Computed values

4H-SiC, Ru interstitial (Ru_i), 4H polytype, charge -2, atom: Ru with 4 C at 2.09 to 2.11 Å and 6 Si at 2.26 to 2.28 Å, part of the defect
functional: HSE06 ΔSCF on r2SCAN geometries
remark: such values missed their lab check, which had only other elements
core-level Ru 3d binding-energy shift (relative to Ru on Si's site at charge 0): -3.02 eV